First-principles data

## monoclinic AuRb2CsC4N4 [Cc, no. 9]
PET-MAD-S 1.6 (machine-learned potential) results
formation energy from the elements: -0.27 eV per atom

## BeCd6SeTe6 [R3m]
HSE results
formation energy from the elements: -0.53 eV per atom